First-principles data

Task: estimate the GGA-PBEsol result for arsenic on the silicon site in AlBaCuSi2 [I-4m2, no. 119] (1/10 substitution).
Answer: density of states within about 0.4 eV of the Fermi level 0.344 states/eV per atom

Q: What does HSE give for Sn substituting for Ga in Ga2S2Se [I41md] (1 in 12) (remark: doubtful: it includes the strain energy of another functional's geometry)?
A: The substitution energy is 2.0 eV.

Task: estimate the r²SCAN-L result for B4Ir3Rh3Sc2 [P2/m, no. 10].
Answer: density of states within about 0.4 eV of the Fermi level 0.406 states/eV per atom

Q: What does HSE give for the (010) surface of Pb4SnSe2Te3 [Cm] (4.4 Å film)?
A: The mean distance to the nearest neighbour is 2.900 Å, the distance between the film's outermost nuclei is 2.568 Å and the shortest distance between two atoms is 2.737 Å.